First-principles data

## ordered Mg₀.₈Zn₀.₂Se (P2₁)
hybrid DFT (HSE06) results
calculated lowest direct bandgap: 3.41 eV